Au₂MgSe₄Si (space group I4̄2m) was studied in DFT (PBEsol), where its volume equals 24.4 Å³ per atom.